Computed values

* amorphous InGaZnO4, O atom (bonded to 1 Ga and 2 Zn; 2.68 Å from the defect) at an O vacancy holding two H (charge 0; as two H on metals; the missing O was bonded to 1 Ga and 2 Zn; nearest metals Zn at 1.5 Å, Zn at 2.7 Å, Zn at 2.8 Å, Zn at 3.5 Å and Ga at 3.5 Å): r2SCAN (remark: such values missed their lab check; a learned potential made the glass; the structure isn't a minimum in HSE06; includes a lasting rearrangement of the glass) electric quadrupole coupling constant C_Q of the O-17 nucleus -4.07 MHz, EFG asymmetry parameter η 0.86
* GaN [#186], B solute atom at an Ga lattice site near the I2 SF on (0001), charge state 0: PBEsol on r2SCAN geometries (remark: not checked against measurements) ΔE_seg (site adjacent to the fault plane, nearest position, negative = segregation favored) -0.010 eV, E_seg at the most stable site near the fault, negative for binding -0.021 eV
* dissociation step *MoO(CH3) → *MoO + *CH3 on the (110) facet of Mo: harmonic transition-state theory on r2SCAN+rVV10//rev-vdW-DF2 (remark: the same calculation in rev-vdW-DF2 missed its lab check on barriers) log10(kf/s⁻¹) at 200 °C 8.8, log10(kf/s⁻¹) at 300 °C 9.5, log10(kf/s⁻¹) at 400 °C 9.9, log10 of the reverse reaction rate per site in s⁻¹ at unit coverages and 300 °C 9.7
* bare W(110), reaction SiH(NMe2)3 → SiH(NMe2)2* + NMe2* (SiH(NMe2)3 = tris(dimethylamino)silane) at a full inhibitor layer of butanethiol (bound by BuSH → C4H9* + S* + ½ H2; 2.7 per nm²), 1.48 nm² cell, gas at 10 Pa: transition-state theory on r2SCAN+rVV10 (remark: not checked against measurements; an unconfirmed saddle; the inhibitors move aside, over an unknown barrier; the product can fall back, so it assumes a further step that takes 1 s; with estimated vibrations) common logarithm of the net per-site reaction rate in s⁻¹ at 150 °C, competition from other reactions ignored -26.9, common logarithm of the net per-site reaction rate in s⁻¹ at 250 °C, competition from other reactions ignored -25.0, common logarithm of the net per-site reaction rate in s⁻¹ at 350 °C, competition from other reactions ignored -23.7
* the reaction Ru(dmbd)(CO)3* → Ru(dmbd)(CO)2* + CO* on Ru(0001) precovered with 7.5 O per nm², 1.59 nm² cell, dmbd: 2,3-dimethylbutadiene: harmonic transition-state theory on rev-vdW-DF2 (remark: this method missed its lab check on clean surfaces' barriers; an adsorbed state may be short-lived; may be too fast, as any rise to the separated fragments isn't counted) log10(kf/s⁻¹) at 200 °C 10.6, log10(kf/s⁻¹) at 300 °C 11.1, log10(kf/s⁻¹) at 400 °C 11.5
* Ni2Al3 [#164], vacant nickel site (VNi): RPBE (remark: the same calculation in r2SCAN missed its lab check on diffusion in compounds) in-plane migration energy Em (⊥ c) 2.22 eV, sum of defect formation energy and basal-plane migration barrier, stoichiometric crystal at 300 °C 2.92 eV, migration energy Em (∥ c) 2.40 eV, c-axis diffusion activation energy Q, E_f + Em, stoichiometric composition at 300 °C 3.10 eV
* the aqueous equilibrium [Al(C6H5O2)(H2O)4]²⁺ ⇌ [Al(C6H4O2)(H2O)4]⁺ + H⁺, ligand, in any protonation state: catecholate: PBE0-D3(BJ)/SMD//B3LYP-D4 with 12 explicit outer waters (remark: the same calculation in ωB97M-V/SMD missed its lab check; the method's mean absolute error on like measurements is 2.2 log units) dissociation constant (pKa, 25 °C) -0.4
* amorphous In-Ga-Zn-O (In:Ga:Zn = 3:2:1), Zn atom (bonded to 5 O at 1.99 to 2.15 Å), pristine structure from quench run 1: r2SCAN (remark: such values missed their lab check; a learned potential made the glass) zinc-67 quadrupolar coupling C_Q 17.6 MHz, EFG asymmetry parameter η 0.35